Mn<sub>3</sub>Ni<sub>5</sub> (space group Cmmm), [010] axis strained uniaxially by +2% | r2SCAN | electronic density of states near the Fermi level (within about 0.2 eV) 0.431 states/eV per atom | spin polarization P close to the Fermi level -31.27 % | maximum spin magnetic moment on a single atom 3.646 μB
HgZnSeTe (space group R3m) | Stillinger-Weber (force field) | frequency of the lowest Γ-point optical mode (negative values denote imaginary frequencies) 56.52 cm⁻¹
Nb3C4 (space group Immm), on the lattice of Nb3B4 | PBEsol | electronic density of states near the Fermi level (within about 0.2 eV) 0.408 states/eV per atom
AgNaVF<sub>6</sub> (space group F-43m) | LDA+U | net magnetization 0.11 μB/atom
FeCo<sub>5</sub>Zn<sub>2</sub> (space group I4/mmm) | PBEsol | volumetric mass density 9.020 g cm⁻³ | avg. NN distance r<sub>NN</sub> 2.408 Å | a 3.928 Å | c-axis lattice parameter 11.49 Å | average distance from the Zn site to its 8 nearest neighbors 2.485 Å
Rh<sub>3</sub>PtCu<sub>4</sub> (space group P2/m) | PBEsol | volume per atom 12.8 Å3/atom
La<sub>2</sub>GeBr<sub>2</sub> (space group R-3m) | optB88-vdW | G<sub>VRH</sub> 15.47 GPa | modulus of elasticity (Hill average) 38.79 GPa | elastic constant C<sub>11</sub> 68.25 GPa | elastic constant C<sub>12</sub> 19.00 GPa | elastic constant C<sub>13</sub> 13.62 GPa
Ta<sub>3</sub>Cu<sub>5</sub> (space group Cmmm) | PBEsol | volumetric mass density 12.79 g cm⁻³ | avg. NN distance r<sub>NN</sub> 2.579 Å | a 6.741 Å | unit-cell edge length b 8.205 Å | c-axis lattice parameter 4.038 Å | average distance from the Cu site to its 12 nearest neighbors 2.723 Å
Li2CdSiTe4 (space group I-42m) | LDA (remark: doubtful: it includes the strain energy of another functional's geometry) | formation energy from the elements -0.47 eV per atom
ScPb2TaO6 (space group I4/m) | RPA@r2SCAN | total energy with respect to the Fm-3m structure -16.37 meV atom⁻¹
Ga<sub>4</sub>Al<sub>3</sub>P<sub>3</sub>As<sub>4</sub> (space group Imm2) | SevenNet-0 (machine-learned potential) | Debye temperature (elastic) 332.7 K
wolframite-type GaTaO4 (space group P2/c) | LAK | lowest photon energy hν with α ≥ 10 μm⁻¹ 4.792 eV | reflectance at 589 nm 13.72 % | n at 589 nm 2.177 | absorption index k at 589 nm 0.000 | n at 193 nm 2.149 | absorption index k at 193 nm 1.321